Calculated properties

ordered Mg0.75Zn0.25O [Cmmm]; r²SCAN shifted to the HSE06 gap; refractive index at 589 nm (along a): 1.79; refractive index at 589 nm (along b): 1.79; refractive index at 589 nm (along c): 1.78
Pb2CN2Br2 [C2/m]; r²SCAN+rVV10 shifted to the HSE06 gap; refractive index at 589 nm (at 18° from c): 2.23; refractive index at 589 nm (along b): 2.29; refractive index at 589 nm (at 11° from a): 2.78